Simulation summary

Q: What does PET-OMAD-S (machine-learned potential) give for monoclinic Ag2Al [P2_1/m, no. 11] (remark: without LO-TO splitting)?
A: The maximum zone-center phonon frequency (no LO-TO splitting) is 282 cm-1.

Task: estimate the hybrid DFT (HSE06) result for BaMg2Ag2 [I4/mmm].
Answer: frequency of the lowest Γ-point optical mode (negative values denote imaginary frequencies) 76.54 cm-1

Task: estimate the DFT (r2SCAN) result for orthorhombic Ca2Ni4B4ON [Cmmm, no. 65].
Answer: frequency of the lowest Γ-point optical mode (negative values denote imaginary frequencies) 154.6 cm-1

Task: estimate the DFT (r2SCAN) result for rhombohedral BaPd2Ga [R-3m, no. 166] (remark: doubtful).
Answer: intraband plasma energy for polarisation parallel to the c axis 2.210 eV

Q: What does DFT (r2SCAN) give for FeSi-type RuSi [P213] (-0.5% uniaxial strain along [110]) (remark: without LO-TO splitting)?
A: The maximum zone-center phonon frequency (no LO-TO splitting) is 449 cm-1.

Q: What does TPSS give for cubic HfPdNiAl [F-43m, no. 216]?
A: The DOS within ~0.2 eV of E_F is 0.653 states/eV per atom and the average Fermi velocity is 4.140 10⁵ m/s.

Task: estimate the RS-DDH result for tetragonal AuGaS2 [I-42m, no. 121].
Answer: calculated energy band gap 3.0 eV

Q: What does optB88-vdW give for orthorhombic MoW3 [Immm, no. 71] (+2% biaxial strain in the (010) plane)?
A: The DOS within ~0.2 eV of E_F is 0.507 states/eV per atom, the average Fermi velocity is 7.020 10⁵ m/s, the strain energy E_s is 18.99 meV atom⁻¹ and the mean in-plane stress σ_∥ (positive = tensile) is 9.035 GPa.

Task: estimate the SOGGA result for orthorhombic Sc3Pt2Ga [Immm, no. 71].
Answer: atomic volume 18 A^3/atom

Q: What does DFT (r2SCAN) give for rhombohedral ScY2P [R-3m, no. 166]?
A: The atomic volume is 28 A^3/atom.

Task: estimate the DFT-PBEsol result for MgLa2Y [P4mm].
Answer: atomic volume 31 A^3/atom

Q: What does DFT-PBEsol give for Pb2Cd2S3Se [R-3m] (remark: without LO-TO splitting)?
A: The maximum zone-center phonon frequency (no LO-TO splitting) is 242 cm-1.